Simulation summary

A neutral vacancy on the vanadium sublattice (v_V) in Ti₂VPt intermetallic [Fm3̄m] (32-atom simulation cell, with respect to the elemental phases) was studied in r²SCAN (remark: doubtful), where its formation energy equals 0.45 eV.
Neutral antisite germanium on the arsenic sublattice (Ge_As) in As₄Ge₃ [P4̄3m] (28-site supercell, μ_Ge at the Ge-rich limit) was studied in PET-OMat-S (machine-learned potential), where its formation energy equals 0.49 eV.